DFT results

According to transition-state theory on r2SCAN+rVV10, tricarbonyl(trimethylenemethane)ruthenium adsorbed on a full inhibitor layer of 1-octanethiol (bound by OctSH → C8H17S* + ½ H2; 5.7 per nm²), less one molecule per cell, on clean (0001) facet of Ru (cell footprint 1.57 nm², gas pressure set to 10 Pa) (remark: not checked against measurements; the reference layer relaxed to a lower form; with estimated vibrations) has a log10 θ_eq of the intact molecule at 250 °C, neglecting reactions of -10.8.

According to transition-state theory on r2SCAN+rVV10, the reaction MoCp2H2 → MoH(C5H5)2* + H* (MoCp2H2 = bis(cyclopentadienyl)dihydridomolybdenum) at a full inhibitor layer of aniline (bound by aniline → C6H6N* + ½ H2; 2.7 per nm²), less one molecule per cell, on bare W(110) (1.48 nm² cell, gas at 10 Pa) (remark: not checked against measurements; assumes that the H is carried off; from a constrained structure, not a true saddle; other bonds change too; with estimated vibrations) has a log10 of the net rate per site in s⁻¹ at 150 °C, ignoring competing reactions of 4.2, a log10 of the net rate per site in s⁻¹ at 250 °C, ignoring competing reactions of 4.2 and a log10 of the net rate per site in s⁻¹ at 350 °C, ignoring competing reactions of 4.1.